Computed values

* short-circuited capacitor of tetragonal P4mm KNbO3(001) with Co-terminated CoAl(001) electrodes, 17 cation planes thick, ending in KO, CsCl-type CoAl strained to fit the film, abrupt single-domain model, at the interface that the polarization points toward: r²SCAN+rVV10 (remark: not checked against measurements) areal density of contacts from the film's O to the electrode's Co 6.3 per nm², shortest length of contacts from the film's O to the electrode's Co 1.93 Å, mean length of contacts from the film's O to the electrode's Co 1.93 Å, areal density of contacts from the film's K to the electrode's Co 31.7 per nm², shortest length of contacts from the film's K to the electrode's Co 2.38 Å, mean length of contacts from the film's K to the electrode's Co 3.30 Å
* short-circuited capacitor of tetragonal P4mm BaTiO3(001) with Co-terminated CoAl(001) electrodes, 17 cation planes thick, ending in BaO, CsCl-type CoAl strained to fit the film, abrupt single-domain model, at the interface that the polarization points away from: r²SCAN+rVV10 (remark: not checked against measurements) areal density of contacts from the film's O to the electrode's Co 6.4 per nm², shortest length of contacts from the film's O to the electrode's Co 1.93 Å, mean length of contacts from the film's O to the electrode's Co 1.93 Å, areal density of contacts from the film's Ba to the electrode's Co 31.8 per nm², shortest length of contacts from the film's Ba to the electrode's Co 2.45 Å, mean length of contacts from the film's Ba to the electrode's Co 3.33 Å